DFT results

According to r2SCAN+rVV10, InGeSe₃ (P3̄1m) has an average on-site force constant of In of 93 N/m, an average on-site force constant of Ge of 232 N/m and an average on-site force constant of Se of 112 N/m.
According to r2SCAN+U, MgCoF₄ (I4₁md) has an average on-site force constant of Mg of 191 N/m, an average on-site force constant of Co of 217 N/m and an average on-site force constant of F of 122 N/m.